Crystal, Symmetry, Case, Theory, Remark, Result, experiment
(100)-oriented SbSn surface, "I-4m2, no. 119", 8.9 Å thick film, PBE, -, calculated electronic band gap 0.00 eV, "bulk SbSn (phase not stated): band gap 0 eV (a metal, no gap)"
GeHf2O8Si, "I-4, no. 82", -, r2SCAN+D3(BJ), -, direction-averaged hole mass m_h (harmonic mean) 1.479 m₀, -
Ge6S5Se7, "P1, no. 1", -, LDA, doubtful, direction-averaged hole mass m_h (harmonic mean) 2.521 m₀, -
CdHg2Te3, "C2, no. 5", "Cu-on-Hg substitution, site fraction 1/8", optB86b-vdW, doubtful: it includes the strain energy of another functional's geometry, substitutional energy 0.60 eV, -